Zn2In2O5 (No. 194) by PBEsol => heat of formation -1.51 eV atom⁻¹